Calculated properties

Task: estimate the transition-state theory on optB88-vdW//r2SCAN+rVV10 (no better than guessing on published processes) result for the initial uptake of (ethylcyclopentadienyl)(pyrrolyl)ruthenium with no inhibitor on clean Ru(0001) vs. β-Si₃N₄(0001) (6.0 OH/nm², 6.0 NH/nm²) (under 10 Pa of precursor) (remark: r2SCAN+rVV10 missed its lab check on sticking probabilities; first steps on ideal surfaces, not a film's selectivity; the slab has a lower form; this approach missed its lab check on selectivity; uptake on Ru(0001) may be too high).
Answer: orders of magnitude in uptake-rate ratio, Ru(0001) over hydroxylated Si₃N₄, at 150 °C 8.2, orders of magnitude in uptake-rate ratio, Ru(0001) over hydroxylated Si₃N₄, at 250 °C 6.6 and orders of magnitude in uptake-rate ratio, Ru(0001) over hydroxylated Si₃N₄, at 350 °C 5.7